We ran PET-OMat-S (machine-learned potential) on ordered Hf0.8Zr0.2Ag (P4/mmm) (remark: without LO-TO splitting) and found that its top zone-centre optical mode is 156 cm⁻¹.